Simulation summary

## HfO2 in Pca21, Mg on Hf's site, charge -1, spin 1/2, about C1 symmetry, nucleus: O with 3 Hf at 2.02 to 2.21 Å, 2.6 Å from the atom with the most spin
DD-PBE0 on HSE06 geometries results
remark: this charge is never the stable one; the electron may be partly the host's own
a_iso(¹⁷O): -11.9 MHz
electron–nuclear dipolar coupling constant T for ¹⁷O (A∥ = A_iso + 2T): -12.4 MHz
quadrupolar coupling constant χ of oxygen-17: 1.95 MHz
Voronoi spin population of the atom: 0.070 electrons